Formula	Symmetry	Case	Theory	Remark	Result
m-HfO2	-	C on the Hf site, neutral, C relaxed off the site, like an interstitial beside a vacancy	DFT-HSE06	-	distance from C to O (the 7th nearest O among the neighbors of C and of its starting site) 3.30 Å; stretching force constant between C and O (the 7th nearest O among the neighbors of C and of its starting site) -0.7 eV/Å²; distance from C to O (the 8th nearest O among the neighbors of C and of its starting site) 3.33 Å; stretching force constant between C and O (the 8th nearest O among the neighbors of C and of its starting site) -0.6 eV/Å²
F/α-Al2O3(0001) (single adatom, clean surface)	-	-	transition-state theory on PBEsol with r2SCAN+rVV10's prefactor	the same calculation in r2SCAN+rVV10 missed its lab check on barriers	rate per path of hopping in the easiest direction (25 °C) 4.5e-30 s⁻¹; rate per path of hopping in the easiest direction (100 °C) 1.4e-21 s⁻¹; rate per path of hopping in the easiest direction (250 °C) 6.9e-12 s⁻¹; rate per path of hopping in the easiest direction (400 °C) 1.7e-06 s⁻¹
gas-phase reaction SiH3Me → SiH2 + CH4	-	-	r2SCAN-D4//PBE0-D3(BJ)	-	reaction enthalpy at 298 K 239.8 kJ/mol
H-saturated Ge(100)-2×1 (two H per dimer, one on each Ge)	-	gain peak (mostly the antisymmetric C-H stretch of CH2 bonded to C and N) in the infrared difference spectrum (after less before, reacting groups only, field normal to the surface, 20 cm-1 line width) of the step Ge-H* + Hf(NEtMe)4 → Ge-Hf(NEtMe)3* + HNEtMe, 1.3 nm² cell	r2SCAN+rVV10	the product may have lower forms	harmonic wavenumber 2945 cm-1
[CH3][N]1[SiH]2[N]([CH3])[C]12[CH3] adsorbed on Co(0001)	-	-	RPBE//rev-vdW-DF2	the same calculation in rev-vdW-DF2 missed its lab check; some starts fell apart, so it may be short-lived	adsorption energy (negative if bound) -2.28 eV; formation energy (against CH4(g), NH3(g), SiH4(g) and H2(g)) 4.02 eV
Ge on S's site in free-standing monolayer 1T-SnS2	-	-	DFT-HSE06	the same atoms are lower as another defect; one charge is never the lowest in HSE06 (negative U); such values missed their lab check	transition level above valence band (+2/+1) 1.21 eV; transition level below conduction band (+2/+1) 1.32 eV; transition level relative to the vacuum level (+2/+1) -6.24 eV; transition level above valence band (+1/0) 0.97 eV; transition level below conduction band (+1/0) 1.55 eV; transition level relative to the vacuum level (+1/0) -6.47 eV
clean (010) face of orthorhombic NiSi (Pnma, shortest axis b)	-	Si atom (bonded to 4 H, and to 2 Ni of the surface) of intact adsorbed SiH4, coverage 0.89 per nm²	r2SCAN ΔSCF on r2SCAN+rVV10 geometries	not checked against measurements; the thin slab distorts; the surface is metastable, as it has a lower form; at best metastable, as a reacted form is lower	core-level Si 2p3/2 binding-energy shift (relative to Si bonded to 4 H in gaseous SiH4, after adding the adsorbate-free surface's work function) -2.22 eV; initial-state part of the Si 2p3/2 shift (relative to Si bonded to 4 H in gaseous SiH4, after adding the adsorbate-free surface's work function) 1.06 eV; final-state (screening) part of the Si 2p3/2 shift (relative to Si bonded to 4 H in gaseous SiH4, after adding the adsorbate-free surface's work function) -3.28 eV
dissociative attachment process e + CHFClI → I + CHFCl⁻ in the gas phase	-	-	CCSD(T)//ωB97X-D3(BJ)	not checked against measurements	thermochemical threshold energy at 0 K 0.89 eV
gas-phase ion-pair formation e⁻ + Y(MeCp)2 → Y(MeCp)⁺ + MeCp⁻ + e⁻	-	-	r2SCAN-D4//ωB97X-D3(BJ)	not checked against measurements	thermochemical threshold energy at 0 K 7.84 eV
the gas-phase dissociation TaCl2Br⁺ → TaClBr⁺ + Cl	-	-	ωB97M-V//ωB97X-D3(BJ)	not checked against measurements	dissociation energy at 0 K 4.99 eV
CdTe	F-43m	intrinsic stacking fault on (111), with 2×10²⁰ free holes per cm³	LDA on r2SCAN geometries	not checked against measurements	fault energy 14.7 mJ/m²
gas-phase reaction RuO4 + SiH3NHSiH3 → RuO3(N(SiH3)2)(OH)	-	second reactant: a molecular model of an imide bridge; surface modeled: silicon nitride	ωB97X-V	a species has a lower, rearranged form	Hirshfeld charge on the Ru in the product 1.01 e